{"compound": "Mg3ScGaO6", "space_group": "R3m", "method": "DFT-PBEsol", "hole mass (harmonic mean over directions) [m_e]": 1.211}